Computed values

| Compound | Symmetry | Case | Method | Remark | Result |
|---|---|---|---|---|---|
| hafnium silicate | P2, monoclinic | under uniaxial strain of -2.25% in the [010] direction, other dimensions fixed | DFT-PBE | - | effective mass of electrons 0.59 m0 |
| VAlLiP3 | Ama2, orthorhombic | - | SCAN | - | electronic density of states near the Fermi level (within about 0.4 eV) 0.352 states/eV per atom |
| ordered W0.6Mo0.4 | C2/m, monoclinic | - | DFT-PBEsol | - | unit-cell edge length a 12.96 Å; lattice parameter b 4.457 Å; c-axis length 2.722 Å; density 15.85 g/cm3; average nearest-neighbour interatomic distance 2.721 Å; β (conventional cell) 98.03 deg |
| FeBi2ScO6 | R3, rhombohedral | (0001) plane strained biaxially by +1.5% | LAK | not the ground state | total magnetic moment per atom 0.50 Bohr magnetons per atom |